First-principles data

Within r²SCAN, CaMnPdAs2 (I-4m2, No. 119) is found to have an absorptive part ε2 of the interband dielectric function averaged from 800 to 2500 nm of 20.
Within r²SCAN, YNiGa4 (Cmcm) is found to have a ⟨q_Bader⟩(Y) of 1.62 e, a ⟨q_Bader⟩(Ni) of -0.76 e and a ⟨q_Bader⟩(Ga) of -0.21 e.